Calculated properties

PET-OMat-S (machine-learned potential) gives InAl3Pt4Ta4 (space group P-43m, cubic) a bulk modulus K of 169 GPa.